ordered InP<sub>0.5</sub>Sb<sub>0.5</sub> (P3m1), Hg substituting for In (next to 1 P and 3 Sb), site fraction 1/18 / r2SCAN+D3(BJ) / DOS within ~0.4 eV of E<sub>F</sub>: 0.100 states/eV per atom
cesium hexachloroplumbate(IV) (Cs<sub>2</sub>PbCl<sub>6</sub>) (I4/mmm) / PBE+D3(BJ) (remark: doubtful) / hole eff. mass (directional harmonic avg.): 1.729 m₀
Zn<sub>8</sub>La<sub>4</sub>C<sub>4</sub>AsP<sub>3</sub> (I4mm) / MACE-MPA-0 (machine-learned potential) / ΔE<sub>f</sub>: -0.3 eV per atom
zinc selenide (ZnSe), (110) facet, 4.0 Å thick film / PBE+D4 / ionization potential (IP): 5.7 eV; vs experiment: ionisation energy 6.82 eV ((110) face, photothreshold)
BaHgO2 (R-3m) / HSE06@PBE / calculated band gap: 3.9 eV
tungsten ditelluride (WTe<sub>2</sub>), In substituting for W in a sheet, site fraction 1/12 / PBE / unit-cell edge length a: 3.622 Å / distance between the outermost atomic planes: 3.706 Å / average of the 6 shortest interatomic distances from the doping site: 2.960 Å / relative change in area per atom: 3.081 %
(100) InBAsP surface (Pmn2<sub>1</sub>), 3.7 Å thick film / PET-MAD-S 1.6 (machine-learned potential) / surface energy γ: 0.6 J/m2
HfZrNbN3 (Imm2), (010) surface, 6.7 Å film / PBEsol / DOS within ~0.2 eV of E<sub>F</sub>: 0.359 states/eV per atom
Ti<sub>4</sub>NbN<sub>5</sub> (R-3m), neutral antisite Ti on the Nb sublattice, periodic cell with 40 atoms / r²SCAN / DOS within ~0.4 eV of E<sub>F</sub>: 0.412 states/eV per atom
WReS<sub>4</sub> (C2/m) / PET-MAD-S 1.6 (machine-learned potential) (remark: doubtful: it includes the strain energy of another functional's geometry) / ΔE<sub>f</sub>: -0.7 eV per atom
(100) ordered Si<sub>0.5</sub>Ge<sub>0.5</sub> surface (Pmma), 9.8 Å film with H-terminated surfaces / PBE (remark: doubtful: it includes the strain energy of another functional's geometry) / surface energy referenced to the bulk and molecular H<sub>2</sub>: 0.190 J/m2
K4Na2Al2As3P (Cm) / PBE / static dielectric constant κ: 12
(100) ordered Hf<sub>0.5</sub>Ti<sub>0.5</sub>GeSi surface (C2), 8.7 Å thick film / PW91 / vacuum work function: 4.1 eV
CoNiSi4 (R-3m), (10-10) surface, 5.4 Å film / LDA / vacuum work function: 4.9 eV
Sr<sub>4</sub>Sn<sub>2</sub>BiSbP<sub>4</sub> (I4mm) / r2SCAN+SOC / ΔE<sub>f</sub>: -0.8 eV per atom
Cd2AsBr (R3m), sheet, 2 layers / LAK / calculated band gap: 0.0 eV
Mn<sub>3</sub>Fe<sub>4</sub> (R-3m) / PET-OMat-S (machine-learned potential) / ΔE<sub>f</sub>: 0.1 eV per atom
HfZrNi2Sn2 (R3m), (11-20) surface, 8.7 Å film / PET-OMat-S+D3(BJ) (machine-learned potential) / surface energy γ: 2.3 J/m2
BaZn<sub>2</sub>Ga<sub>2</sub> (P4/nmm) / PET-OMat-S (machine-learned potential) / lowest optical phonon frequency at Γ (imaginary shown as negative): 48.41 cm-1
HfTaSSe<sub>3</sub> (Cm), two-dimensional structure, 1-layer / r2SCAN+D3(BJ) (remark: doubtful) / vacuum work function: 5.0 eV
SrPbMgMoO<sub>6</sub> (I-4) / PBEsol / average high-frequency dielectric constant: 6.132 / orientationally averaged refractive index in the long-wavelength limit: 2.476 / optical anisotropy Δn (n<sub>e</sub> − n<sub>o</sub>): 0.018
ordered W<sub>0.25</sub>Mo<sub>0.75</sub>Te<sub>2</sub> (Pmm2), neutral Te vacancy (site 2 of 4), periodic cell with 24 atoms / HSE06@PBE / calculated maximum gap around the Fermi energy: 0.618 eV / calculated E<sub>LUMO</sub> − E<sub>HOMO</sub>: 0.618 eV
(100) In<sub>2</sub>GaP<sub>3</sub> surface (Imm2), 6.0 Å thick film / LDA / calculated lowest direct bandgap: 0.875 eV
wurtzite magnesium telluride (P6<sub>3</sub>mc) / PBE+D3(BJ) (remark: doubtful: it includes the strain energy of another functional's geometry) / ΔE<sub>f</sub>: -0.8 eV per atom; vs experiment: formation enthalpy -208 kJ/mol (wurtzite (B4), 298 K)
cerium monosilicide (CeSi) (Pnma), (001) facet, 5.9 Å thick film / PBE / vacuum work function: 3.0 eV
ordered Sc<sub>0.25</sub>In<sub>0.25</sub>Al<sub>0.5</sub>N (P2/m) / PBEsol / unit-cell edge length a: 5.247 Å / lattice parameter b: 3.058 Å / cell length c: 5.324 Å
(100) PtPd surface (C2/m), 18.2 Å thick film / PBEsol (remark: doubtful: it includes the strain energy of another functional's geometry) / surface energy γ: 1.9 J/m2
W2MoCrN4 (P-3m1), neutral W vacancy, 32-atom cell / r²SCAN (remark: doubtful) / largest local magnetic moment (spin contribution): 2.288 μB
ordered Ga<sub>1.5</sub>Al<sub>0.5</sub>O<sub>3</sub> (Cm), Si substituting for Ga (site 3 of 3), site fraction 1/9 / PET-OMAD-S+D3(BJ) (machine-learned potential) / energy of substitution: -1.5 eV
Tl2CO (P3m1), (11-20) surface, 3.8 Å film / PBE / nearest-neighbor distance averaged over all atoms: 2.207 Å / slab thickness between the outermost nuclei: 2.780 Å / shortest interatomic contact: 2.198 Å
CoAl, (110) film, about 8 Å thick, with Pt for the outermost Al / PBE / vacuum work function: 4.9 eV
nickel (Ni), (001) facet, 5.3 Å thick film / WC / spin polarization near the Fermi level: -79.47 % / largest local magnetic moment (spin contribution): 0.778 μB